{"formula": "Ta3In", "sg": "P4/mmm", "case": "(110) surface, 7.2 Å film", "xc": "DFT-r2SCAN", "vacuum work function [eV]": 4.7}